DFT results

HSE06+SOC run on CaAg2SiTe4 in I-42m finished: thermopower S (undoped, a direction, 900 K) = 126 μV K⁻¹, Seebeck coefficient S_c of the undoped material at 900 K = 189 μV K⁻¹